YPt₂Ge (yttrium platinum germanide) [P6₃/mmc] by optB88-vdW (remark: doubtful: it includes the strain energy of another functional's geometry) -> E_f -0.98 eV per atom
Ti₄ZnRh intermetallic [P4/mmm], 1 + 1 superlattice by PET-MAD-S 1.6 (machine-learned potential) -> atomic volume 15.7 Å³ per atom